Computed values

[r²SCAN] tungsten contact on cadmium selenide (000-1): specific interfacial energy = 1.75 J m⁻²
[r2SCAN+rVV10 with HSE06 band edges] monoclinic Ir4Si5(001) deposited on orthorhombic antimony trisulfide (100) (remark: this method failed a lab check: a barrier's change between two metals on one substrate): Schottky barrier height for electrons = 1.08 eV, Schottky barrier height for holes = 0.70 eV
[r2SCAN+rVV10] cubic cobalt disilicide (111)/Td-TaIrTe4(001): work of separation = 0.51 J m⁻², shortest interatomic distance across the interface = 2.75 angstrom, contact potential difference V_CPD = 0.68 eV
[r2SCAN+rVV10 with HSE06 band edges] trigonal tin disulfide (0001) on hexagonal molybdenum ditelluride (0001): ΔE_v (SnS2 relative to MoTe2) = -1.78 eV, ΔE_c (SnS2 relative to MoTe2) = -0.70 eV
[r2SCAN+rVV10] tetragonal zinc silicon arsenide (110) on zinc-blende beryllium telluride (110) (remark: not checked against measurements): ΔE_v (ZnSiAs2 relative to BeTe) = 0.11 eV, ΔE_c (ZnSiAs2 relative to BeTe) = -0.60 eV
[r²SCAN] a-Dy0.6Al0.4O1.5 in contact with monolayer tungsten disulfide (remark: a learned potential made the glass; this method failed its lab check): insulator density = 6.412 g/cm³, ion-clamped dielectric constant of the insulator = 3.357
[r2SCAN+rVV10] monolayer indium monoselenide/niobium(110) (remark: the sheet didn't stay whole): work of separation without relaxation = 3.875 J m⁻², monolayer–substrate separation = 1.986 angstrom, work function Φ of the contact = 4.724 eV, vacuum level shift on adding the 2D layer = 0.526 eV
[a dielectric-dependent hybrid + spin-orbit coupling] β-Al0.5Ga1.5O3/β-Al1.25In0.25Ga0.5O3 interface on β-Ga2O3(001) (remark: this method failed a lab check: barrier for holes): ΔE_v (β-Al0.5Ga1.5O3 relative to β-Al1.25In0.25Ga0.5O3) = 0.248 eV